| Compound | Space group | Method | Im(ñ) of the film at 248 nm | Refractive index n of the film at 248 nm |
|---|---|---|---|---|
| strontium titanium ruthenium oxide Sr<sub>3</sub>TiRuO<sub>7</sub> | I4mm, no. 107 | r2SCAN+U, with independent particles | 0.95 | 2.20 |
| GeV2O7 | Pa-3 | r2SCAN with the gap of HSE06, with independent particles | 0.82 | 2.68 |
| magnesium vanadium oxide MgV<sub>2</sub>O<sub>6</sub> | P-1, no. 2 | r2SCAN with the gap of HSE06, with independent particles | 0.79 | 2.98 |
| Mn-Fe-Ga compound Mn<sub>3</sub>Fe<sub>3</sub>Ga<sub>2</sub> | P-6m2, no. 187 | r2SCAN, with independent particles | 1.95 | 1.86 |
| silver niobium telluride AgNb<sub>2</sub>Te<sub>4</sub> | C2/m, no. 12 | r2SCAN+rVV10, with independent particles | 2.36 | 2.31 |
| Hf3AlN | Cmcm | r2SCAN, with independent particles | 1.91 | 1.98 |
| MgB<sub>2</sub>C<sub>2</sub> | Pnnm, no. 58 | r2SCAN with the gap of HSE06, with independent particles | 1.45 | 2.24 |
| Ca-Rh-Bi compound CaRhBi | Pnma, no. 62 | r2SCAN+rVV10, with independent particles | 1.75 | 2.03 |
| bismuth scandium telluride BiScTe<sub>2</sub> | R-3m, no. 166 | r2SCAN+rVV10, with independent particles | 1.84 | 1.76 |
| SrV2O5 | Pmmn | r2SCAN with the gap of HSE06, with independent particles | 0.26 | 1.92 |
| HgGa4Sb4Te | R3m | r2SCAN with the gap of HSE06, with independent particles | 2.84 | 1.93 |
| Y<sub>2</sub>Fe<sub>2</sub>Si<sub>2</sub>C | C2/m, no. 12 | r2SCAN, with independent particles | 1.93 | 2.21 |
| scandium zinc nitride Sc<sub>2</sub>ZnN | Cmcm, no. 63 | r2SCAN, with independent particles | 1.67 | 2.36 |
| Sr2BiRhO6 | C2/m | r2SCAN with the gap of HSE06, with independent particles | 0.56 | 2.13 |
| NiTa2O6 | P42/mnm | r2SCAN with the gap of HSE06, with independent particles | 0.29 | 2.80 |
| lithium titanium nitride LiTi<sub>2</sub>N | P6<sub>3</sub>/mmc, no. 194 | r2SCAN, with independent particles | 1.70 | 1.69 |
| scandium hafnium selenide Sc<sub>2</sub>HfSe<sub>4</sub> | Cmmm, no. 65 | r2SCAN, with independent particles | 1.39 | 2.72 |
| CaAuP | P63/mmc | r2SCAN, with independent particles | 1.77 | 2.14 |
| yttrium platinum silicide YPtSi | Pnma, no. 62 | r2SCAN, with independent particles | 1.99 | 2.33 |
| scandium silver silicide Sc<sub>5</sub>Ag<sub>4</sub>Si<sub>6</sub> | Immm, no. 71 | r2SCAN, with independent particles | 2.20 | 1.90 |
| LuVO<sub>3</sub> perovskite | - | r2SCAN+U with the gap of HSE06, with independent particles | 0.20 | 2.45 |
| potassium copper arsenide KCu<sub>4</sub>As<sub>2</sub> | R-3m, no. 166 | r2SCAN+rVV10, with independent particles | 1.84 | 2.01 |
| gadolinium copper tungsten oxide GdCuW<sub>2</sub>O<sub>8</sub> | P-1, no. 2 | r2SCAN+U with the gap of HSE06, with independent particles | 0.16 | 2.17 |
| In<sub>3</sub>SbTe<sub>2</sub> | Immm, no. 71 | r2SCAN+rVV10, with independent particles | 2.33 | 1.25 |